Rh [Fm-3m, cubic], decohesion at a (111) layer of aluminum atoms substituting for rhodium, Γ_Al = 4.0 nm⁻² (1 per 4 primitive 2D cells), cell charge q = 0, cleaved between atomic planes spaced by 2.19 Å / PBEsol on rescaled r²SCAN geometries (remark: not checked against measurements) / Griffith work of fracture after relaxation (both fracture surfaces together) 4.80 J m-2
Cu [Fm-3m, cubic], decohesion at a (111) layer of nickel atoms substituting for copper, Γ_Ni = 4.52 nm⁻² (1 per 4 primitive 2D cells), cell charge q = 0, cleaved between atomic planes spaced by 2.06 Å / RPBE on rescaled r²SCAN geometries (remark: not checked against measurements) / Griffith work of fracture after relaxation (both fracture surfaces together) 2.39 J m-2
Ru [P6_3/mmc, hexagonal], decohesion at a (0001) layer of interstitial hydrogen atoms, 2 H per primitive in-plane unit cell (planar density 31.58 × 10¹⁴ cm⁻²), electrically neutral cell, fracture plane between layers originally 2.13 Å apart / PBEsol on rescaled r²SCAN geometries (remark: not checked against measurements) / Griffith work of fracture after relaxation (both fracture surfaces together) 1.369 J m-2
CaF2 [Fm-3m, cubic], cleavage along the (311) plane, fluorite, corrugated cut, interlock depth 0.82 Å, F termination on both faces / HSE06 on r²SCAN geometries (remark: not checked against measurements) / Griffith work of fracture after relaxation in a 1×1 in-plane cell (both fracture surfaces together) 1.377 J m-2
Al [Fm-3m, cubic], decohesion at a (111) layer of interstitial hydrogen atoms, 2 H per primitive in-plane unit cell (planar density 29.04 × 10¹⁴ cm⁻²), electrically neutral cell, fracture plane between layers originally 2.30 Å apart / r2SCAN meta-GGA (remark: not checked against measurements; the guests by themselves already part the crystal) / Griffith work of fracture after relaxation (both fracture surfaces together) -0.485 J m-2
SiC [P6_3mc, hexagonal], cleavage along the (10-11) plane, Si/C-terminated surface pair of 4H, formed by parting adjacent atomic layers originally 0.48 Å apart / r²SCAN+rVV10 on r²SCAN geometries (remark: not checked against measurements; may depend on the slab's thickness) / Griffith work of fracture after relaxation in a 1×1 in-plane cell (both fracture surfaces together) 7.13 J m-2 / unrelaxed work of separation (both surfaces combined) 8.71 J m-2
Ga2O3 [C2/m, monoclinic], cleavage along the (100) plane, β-Ga2O3 type, a > c > b, monoclinic angle 104°, cut across a 1.83 Å interlayer spacing, O termination on both faces / r2SCAN meta-GGA (remark: not checked against measurements) / Griffith work of fracture after relaxation in a 1×1 in-plane cell (both fracture surfaces together) 1.36 J m-2 / unrelaxed work of separation (both surfaces combined) 1.817 J m-2 / maximum traction under rigid separation 16.2 GPa / separation δ at maximum traction 0.38 Å / rigid separation energy per cut bond 1.00 eV
Ag [Fm-3m, cubic], cleavage along the (100) plane, interlayer spacing 2.05 Å at the cleavage plane / r²SCAN+rVV10 on r²SCAN geometries (remark: not checked against measurements) / Griffith work of fracture after relaxation in a 1×1 in-plane cell (both fracture surfaces together) 2.55 J m-2 / unrelaxed work of separation (both surfaces combined) 2.57 J m-2 / rigid-block cohesive strength estimated at the separation of maximum traction in r2SCAN 14.3 GPa
CdTe [F-43m, cubic], cleavage along the (110) plane, cleaved between atomic layers 2.32 Å apart, each surface terminated by both Cd and Te / PBEsol on rescaled r²SCAN geometries (remark: not checked against measurements) / Griffith work of fracture after relaxation in a 1×1 in-plane cell (both fracture surfaces together) 0.550 J m-2 / unrelaxed work of separation (both surfaces combined) 1.033 J m-2 / rigid-block cohesive strength estimated at the separation of maximum traction in r2SCAN 7.05 GPa
LiNbO3 [R3c], cleavage on the (01-12) plane, LiNbO3-type structure, cut between atomic planes 0.98 Å apart, with Li outermost on one side and O on the other / r2SCAN meta-GGA (remark: not checked against measurements; may depend on the slab's thickness) / Griffith work of fracture after relaxation in a 1×1 in-plane cell (both fracture surfaces together) 1.80 J m-2 / unrelaxed work of separation (both surfaces combined) 2.69 J m-2 / rigid separation energy per cut bond 0.59 eV
Pt [Fm-3m, cubic], cleavage along the (111) plane, interlayer spacing 2.27 Å at the cleavage plane / r²SCAN+rVV10 on r²SCAN geometries (remark: not checked against measurements) / Griffith work of fracture after relaxation in a 1×1 in-plane cell (both fracture surfaces together) 4.17 J m-2 / unrelaxed work of separation (both surfaces combined) 4.18 J m-2 / rigid-block cohesive strength estimated at the separation of maximum traction in r2SCAN 29.2 GPa
Be [P6_3/mmc, hexagonal], cleavage along the (10-10) plane, interlayer spacing 1.31 Å at the cleavage plane / r2SCAN meta-GGA (remark: not checked against measurements) / Griffith work of fracture after relaxation in a 1×1 in-plane cell (both fracture surfaces together) 3.92 J m-2 / unrelaxed work of separation (both surfaces combined) 4.10 J m-2 / maximum traction under rigid separation 34.7 GPa / separation δ at maximum traction 0.54 Å / rigid separation energy per cut bond 0.34 eV
Co [P6_3/mmc, hexagonal], decohesion at a (0001) layer of germanium atoms substituting for cobalt, Γ_Ge = 4.78 nm⁻² (1 per 4 primitive 2D cells), cell charge q = 0, cleaved between atomic planes spaced by 1.98 Å / RPBE on rescaled PBEsol geometries (remark: not checked against measurements) / Griffith work of fracture after relaxation (both fracture surfaces together) 3.01 J m-2
Fe [Im-3m], cleavage on the (110) plane, cut between atomic planes 1.97 Å apart / DFT (PBEsol) (remark: not checked against measurements) / Griffith work of fracture after relaxation in a 1×1 in-plane cell (both fracture surfaces together) 5.88 J m-2 / unrelaxed work of separation (both surfaces combined) 5.89 J m-2 / maximum traction under rigid separation 40.1 GPa / separation δ at maximum traction 0.6 Å / rigid separation energy per cut bond 0.50 eV
Ir [Fm-3m], cleavage on the (211) plane, cut between atomic planes 0.78 Å apart / r²SCAN+rVV10 on r²SCAN geometries (remark: not checked against measurements) / Griffith work of fracture after relaxation in a 1×1 in-plane cell (both fracture surfaces together) 6.90 J m-2 / unrelaxed work of separation (both surfaces combined) 7.26 J m-2 / rigid-block cohesive strength estimated at the separation of maximum traction in r2SCAN 43.8 GPa
Au [Fm-3m], cleavage on the (100) plane, cut between atomic planes 2.06 Å apart / PBEsol on rescaled r²SCAN geometries (remark: not checked against measurements) / Griffith work of fracture after relaxation in a 1×1 in-plane cell (both fracture surfaces together) 2.37 J m-2 / unrelaxed work of separation (both surfaces combined) 2.38 J m-2 / rigid-block cohesive strength estimated at the separation of maximum traction in r2SCAN 17.6 GPa
NbC [Fm-3m, cubic], cleavage along the (110) plane, stepped cut, 4.48 × 6.34 Å cell / RPBE on rescaled r²SCAN geometries (remark: not checked against measurements; may be of another magnetic state; may depend on the slab's thickness) / relaxed cleavage energy (sum over both faces, most stable structure found in r2SCAN) 3.89 J m-2
RuAl [Pm-3m, cubic], cleavage along the (111) plane, split across an interplanar gap of 0.86 Å, exposing ruthenium on one face and aluminum on the opposite face / RPBE on rescaled r²SCAN geometries (remark: not checked against measurements) / Griffith work of fracture after relaxation in a 1×1 in-plane cell (both fracture surfaces together) 5.22 J m-2 / unrelaxed work of separation (both surfaces combined) 5.43 J m-2 / rigid-block cohesive strength estimated at the separation of maximum traction in r2SCAN 30.8 GPa
TiN [Fm-3m], cleavage on the (210) plane, cut between atomic planes 0.95 Å apart, with Ti and N outermost on both sides / PBEsol on rescaled r²SCAN geometries (remark: not checked against measurements; may be of another magnetic state) / Griffith work of fracture after relaxation in a 1×1 in-plane cell (both fracture surfaces together) 4.63 J m-2 / unrelaxed work of separation (both surfaces combined) 5.77 J m-2 / rigid-block cohesive strength estimated at the separation of maximum traction in r2SCAN 42.2 GPa
C [Fd-3m, cubic], cleavage along the (111) plane, interlayer spacing 1.54 Å at the cleavage plane / HSE06 on r²SCAN geometries (remark: not checked against measurements; may be of another magnetic state) / Griffith work of fracture after relaxation in a 1×1 in-plane cell (both fracture surfaces together) 10.60 J m-2
C54 TiSi2(001) / about 10 Å of melt-quenched TiN / C54 TiSi2(001) junction, the lowest in energy of 3 small samples, listed from the bottom up, close-packed rows parallel, with a the shortest axis and c the longest / DFT (PBEsol) (remark: the same calculation in r2SCAN missed its lab check; a learned potential made the glass; the parted faces rebuild) / relaxed work of separation at the weakest rigid cut 2.33 J m-2
InP [F-43m], cleavage on the (110) plane, cut between atomic planes 2.09 Å apart, with In and P outermost on both sides / r2SCAN meta-GGA (remark: not checked against measurements) / Griffith work of fracture after relaxation in a 1×1 in-plane cell (both fracture surfaces together) 1.44 J m-2 / unrelaxed work of separation (both surfaces combined) 2.26 J m-2 / maximum traction under rigid separation 14.4 GPa / separation δ at maximum traction 0.64 Å / rigid separation energy per cut bond 1.74 eV
TaN [P-6m2, hexagonal], cleavage along the (0001) plane, WC-type, stepped cleavage, 2.94 × 5.09 Å surface cell / PBEsol on rescaled r²SCAN geometries (remark: not checked against measurements; may be of another magnetic state) / relaxed cleavage energy (sum over both faces, most stable structure found in r2SCAN) 7.25 J m-2
Si3N4 [P6_3/m, hexagonal], cleavage along the (0001) plane, β-Si3N4 type, cleavage between atomic layers 1.45 Å apart, mixed Si/N termination on both faces / r2SCAN meta-GGA (remark: not checked against measurements; may depend on the slab's thickness) / Griffith work of fracture after relaxation in a 1×1 in-plane cell (both fracture surfaces together) 5.66 J m-2
Al2O3 [R-3c, rhombohedral], cleavage along the (0001) plane, corundum prototype, both fracture faces ending in Al planes originally 0.48 Å apart / r²SCAN+rVV10 on r²SCAN geometries (remark: not checked against measurements) / Griffith work of fracture after relaxation in a 1×1 in-plane cell (both fracture surfaces together) 4.27 J m-2 / unrelaxed work of separation (both surfaces combined) 8.44 J m-2 / rigid-block cohesive strength estimated at the separation of maximum traction in r2SCAN 56.2 GPa
NiAl [Pm-3m, cubic], cleavage along the (211) plane, cleaved between atomic layers 1.17 Å apart, each surface terminated by both Ni and Al / RPBE on rescaled r²SCAN geometries (remark: not checked against measurements) / Griffith work of fracture after relaxation in a 1×1 in-plane cell (both fracture surfaces together) 3.52 J m-2 / unrelaxed work of separation (both surfaces combined) 3.74 J m-2 / rigid-block cohesive strength estimated at the separation of maximum traction in r2SCAN 23.3 GPa
WSi2 [I4/mmm, tetragonal], cleavage along the (110) plane, C11b structure, cleaved between layers 2.27 Å apart, both surfaces terminated by W and Si / r2SCAN meta-GGA (remark: not checked against measurements) / Griffith work of fracture after relaxation in a 1×1 in-plane cell (both fracture surfaces together) 4.89 J m-2 / unrelaxed work of separation (both surfaces combined) 5.17 J m-2 / maximum traction under rigid separation 38.9 GPa / separation δ at maximum traction 0.54 Å / rigid separation energy per cut bond 0.95 eV
CeO2 [Fm-3m, cubic], cleavage along the (111) plane, cubic fluorite phase, cleavage between two adjacent O planes spaced 1.57 Å apart / HSE06 on r²SCAN geometries (remark: not checked against measurements) / Griffith work of fracture after relaxation in a 1×1 in-plane cell (both fracture surfaces together) 1.653 J m-2
AlN [P6_3mc, hexagonal], cleavage along the (11-20) plane, wurtzite phase, interplanar distance 1.55 Å at the cut, each surface terminated by Al and N / r²SCAN+rVV10 on r²SCAN geometries (remark: not checked against measurements) / Griffith work of fracture after relaxation in a 1×1 in-plane cell (both fracture surfaces together) 5.47 J m-2 / unrelaxed work of separation (both surfaces combined) 6.41 J m-2 / rigid-block cohesive strength estimated at the separation of maximum traction in r2SCAN 46.7 GPa
ZrC [Fm-3m, cubic], cleavage along the (100) plane, cleaved between atomic layers 2.36 Å apart, each surface terminated by both Zr and C / PBEsol on rescaled r²SCAN geometries (remark: not checked against measurements) / Griffith work of fracture after relaxation in a 1×1 in-plane cell (both fracture surfaces together) 3.65 J m-2 / unrelaxed work of separation (both surfaces combined) 3.82 J m-2 / rigid-block cohesive strength estimated at the separation of maximum traction in r2SCAN 29.0 GPa
ZnSe [F-43m], cleavage on the (110) plane, cut between atomic planes 2.00 Å apart, with Zn and Se outermost on both sides / PBEsol on rescaled r²SCAN geometries (remark: not checked against measurements) / Griffith work of fracture after relaxation in a 1×1 in-plane cell (both fracture surfaces together) 0.827 J m-2 / unrelaxed work of separation (both surfaces combined) 1.564 J m-2 / rigid-block cohesive strength estimated at the separation of maximum traction in r2SCAN 11.3 GPa
GaN [P6_3mc, hexagonal], cleavage along the (10-10) plane, wurtzite phase, interplanar distance 1.84 Å at the cut, each surface terminated by Ga and N / r²SCAN+rVV10 on r²SCAN geometries (remark: not checked against measurements) / Griffith work of fracture after relaxation in a 1×1 in-plane cell (both fracture surfaces together) 4.13 J m-2 / unrelaxed work of separation (both surfaces combined) 5.20 J m-2 / rigid-block cohesive strength estimated at the separation of maximum traction in r2SCAN 38.9 GPa